{"formula": "BAs", "sg": "F-43m", "case": "Frank partial bounding an intrinsic stacking fault, Burgers vector 1/3⟨111⟩, line along ⟨110⟩, fault plane (111), core structure: 5/7 ring, with every atom fourfold, dipole array with cores 14 Å apart", "xc": "r2SCAN", "remark": "not checked against measurements; the cell has little or no gap, so it may not be converged", "length of the most compressed B-As bond, As core [Å]": 1.96, "d_max(B–As) at the As core [Å]": 2.40, "shortest As-As bond length at the As core [Å]": 2.37, "maximum As–As bond length at the As core [Å]": 2.56}